Simulation summary

## NaLi$_{3}$Be$_{2}$S$_{4}$ (Cm), under an applied pressure of 2 GPa
DSH results
calculated energy band gap: 5.99 eV

## SnSi3CGe3 (P3m1)
DFT-r2SCAN results
near-Fermi-level density of states (DOS, window half-width ≈ 0.2 eV): 0.035 states/eV per atom

## Na$_{2}$Au$_{2}$SnPbO$_{4}$ (C2), keeping the Ag$_{2}$Au$_{2}$SnPbO$_{4}$ lattice
DFT-PBEsol results
remark: without LO-TO splitting
top zone-centre optical mode: 603 1/cm

## TaV$_{2}$SiC$_{4}$ (P3m1), ε$_{biax}$ = +1% in the (10$\bar{1}$0) plane
DFT-PBEsol results
min. optical phonon freq. at Γ (imag. as negative): 72.42 1/cm

## MgCd3SeTe2S (Pm)
DFT-r2SCAN results
lattice parameter along the a axis: 7.643 angstrom
lattice constant b: 4.425 angstrom
length of lattice vector c: 7.643 angstrom
density ρ: 4.954 g/cm³
mean nearest-neighbour distance: 2.620 angstrom
interaxial angle β in the conventional cell: 109.3 °

## BeHg3Se2Te2 (Cmm2)
DFT-PBEsol results
remark: doubtful: the gap is so narrow that the bands may be crossed or inverted
calculated lowest direct band-gap energy E$_{dir}$: 0.178 eV

## Fr2CuAgTiS4 (C222), -1% uniaxial strain along [010]
DFT-PBEsol results
E$_{strained}$ − E$_{unstrained}$: 0.312 meV atom⁻¹
applied uniaxial stress (σ > 0 for tension): -0.409 GPa

## W$_{4}$ZnGeC$_{2}$ (P$\bar{6}$m2)
TM results
atomic volume: 13.1 Å3/atom

## NbVMo$_{2}$ (P4/mmm)
DFT-PBEsol results
near-Fermi-level density of states (DOS, window half-width ≈ 0.2 eV): 0.667 states/eV per atom
average band velocity magnitude at E$_{F}$: 6.837 10⁵ m/s
Hill shear modulus: 84.19 GPa
isotropic Young's modulus in the Voigt–Reuss–Hill (VRH) scheme: 225.6 GPa
c$_{11}$: 342.9 GPa
c$_{12}$: 213.8 GPa

## Nb$_{2}$Ta$_{4}$Mo$_{3}$ (P$\bar{3}$m1)
PET-OMAD-S (machine-learned potential) results
c$_{44}$: 52.31 GPa
Poisson's ratio (Voigt–Reuss–Hill average): 0.392
longitudinal wave speed c$_{L}$ in a polycrystal: 4.388 km s⁻¹
aggregate shear-wave velocity V$_{S}$: 1.851 km s⁻¹
Debye temperature from elastic wave velocities: 243.7 K

## Ti3MoIr2 (Cmmm), -1% biaxial strain in the (001) plane
DFT-HSE06 results
atomic volume: 14.6 Å3/atom

## Bi$_{3}$SbSe$_{4}$Te$_{2}$ (Cm)
PET-OMAD-S+D3(BJ) (machine-learned potential) results
ΔH$_{f}$: -0.31 eV/atom

## La$_{4}$O (Pm$\bar{3}$m)
PET-OMat-S (machine-learned potential) results
min. optical phonon freq. at Γ (imag. as negative): 72.68 1/cm

## TaMnIrAl (F$\bar{4}$3m)
MACE-MPA-0 (machine-learned potential) results
atomic volume: 14.2 Å3/atom

## AgCu$_{5}$ (P4/mmm)
PET-OMAD-S (machine-learned potential) results
Hill shear modulus: 48.74 GPa
isotropic Young's modulus in the Voigt–Reuss–Hill (VRH) scheme: 131.4 GPa
c$_{11}$: 217.6 GPa
c$_{12}$: 93.70 GPa
c$_{13}$: 130.4 GPa
c$_{33}$: 160.7 GPa

## NaAcPb2Se2S2 (Imm2, No. 44)
DFT-r2SCAN results
atomic volume: 28.4 Å3/atom